DFT results

- NbSn₂ [I4/mcm, No. 140]: vdW-DF2 (remark: without LO-TO splitting) highest zone-center phonon frequency 187 cm⁻¹
- InGa₂SbAs₂ [Cm, No. 8]: HSE06 calculated band gap 0.6 eV
- RbAu₃Si [R3m, No. 160], +1.5% biaxial strain in the (11-20) plane: HISS volume 24 Å³ per atom
- Ga2AlAsSe2S [Cm]: PBE0-1/3 calculated band gap 3.1 eV
- BaLa₂Pt [R3m, No. 160], on the lattice of BaLa2Co: MACE-MPA-0 (machine-learned potential) (remark: without LO-TO splitting) highest zone-center phonon frequency 114 cm⁻¹
- BAlNP [Pmc2₁, No. 26]: SCAN+rVV10 volume 11 Å³ per atom
- Mg3LaAl8 [P3m1]: HSE06 density of states within about 0.4 eV of the Fermi level 0.343 states/eV per atom
- AgAlSeTe [I212121]: HSE06 calculated band gap 2.1 eV
- YPd₂As₂ [P3̄m1, No. 164]: optB88-vdW volume 20 Å³ per atom
- MgPbSe₂ [P3̄m1, No. 164]: HSE06 formation energy -0.9 eV per atom
- MgAgBi [P4/nmm]: PBEsol formation energy -0.1 eV per atom
- B₆P₂AsSb₃ [P3m1, No. 156]: PET-MAD-S 1.6 (machine-learned potential) (remark: without LO-TO splitting) highest zone-center phonon frequency 767 cm⁻¹
- YZrP [Fmmm, No. 69]: HSE06 volume 21 Å³ per atom
- rock-salt InN [Fm-3m], -3% uniaxial strain along [110]: optB88-vdW density of states within about 0.2 eV of the Fermi level 0.080 states/eV per atom, energy relative to the unstrained cell 10.13 meV/atom, uniaxial stress, positive in tension -8.281 GPa
- YRh₂NiB [P4/mmm, No. 123]: LDA formation energy -0.7 eV per atom
- SrAl2H2 [P-3m1], on the lattice of SrGa2H2: r²SCAN-L density of states within about 0.2 eV of the Fermi level 0.064 states/eV per atom
- BaSr [Cmmm]: HSE06 (remark: without LO-TO splitting) highest zone-center phonon frequency 85 cm⁻¹
- ZnHgSTe [Pmm2, No. 25]: HSE06 calculated band gap 0.5 eV
- CdInAsS [R3m]: PBEsol volume 27 Å³ per atom
- Cu₃VSe₃Te [R3m, No. 160]: MS-B86bl formation energy -0.4 eV per atom
- MgCu₂In₂S₅ [Cm, No. 8], +4.5% biaxial strain in the (010) plane: r²SCAN volume 23 Å³ per atom
- ZnMg [R-3m]: HSE06 volume 19 Å³ per atom
- Y₆InBiO₂ [Fm3̄m, No. 225]: r²SCAN density of states within about 0.4 eV of the Fermi level 0.830 states/eV per atom
- Bi₂VSbO₈ [I4̄, No. 82], at 20 GPa: r²SCAN lattice constant a 5.085 Å, lattice constant c 10.91 Å, density 8.463 g/cm³, mean distance to the nearest neighbour 1.873 Å, shortest distance from Bi to its first shell of neighbours 2.284 Å, longest distance from Bi to its first shell of neighbours 2.428 Å